Simulation summary

r2SCAN run on an O vacancy with added 2 H near the interface of amorphous SiO2 on amorphous InGaZnO4 (model 2), 0.4 Å into the amorphous SiO2 from interface 1 (remark: one site in one model; the passivant doesn't stay bonded at the defect; includes a wider rearrangement of the stack; an unsure charge correction; its depth differs with its charge; the same calculation in HSE06 missed its lab check) finished: (+4/+2) charge transition level above the VBM of amorphous InGaZnO₄ = 0.74 eV
HSE06 run on O-deficient site (V_O) with added S close to the a-Al₂O₃/a-InGaZnO₄ interface, 6.4 Å from interface 1 on the amorphous InGaZnO₄ side (remark: one site in one model; a metastable level; its depth differs with its charge; this method missed its lab check) finished: (+1/0) charge transition level above the VBM of amorphous InGaZnO₄ = 1.17 eV
HSE06 run on O vacancy near the amorphous HfO₂/amorphous InGaZnO₄ interface, layer: amorphous InGaZnO₄, distance from interface 1: 2.4 Å, bonded atoms: 1 Ga + 2 In + 1 Zn (remark: one site in one model; a metastable level; the glass itself may hold the carrier; includes a wider rearrangement of the stack; this method missed its lab check) finished: (+1/0) charge transition level above the VBM of amorphous InGaZnO₄ = 2.39 eV, separation between the amorphous InGaZnO₄ conduction-band edge and the +1/0 trap level, EC − Et = 0.24 eV, (+1/0) charge transition level above the VBM of amorphous HfO₂ = 2.13 eV, separation between the amorphous HfO₂ conduction-band edge and the +1/0 trap level, EC − Et = 3.42 eV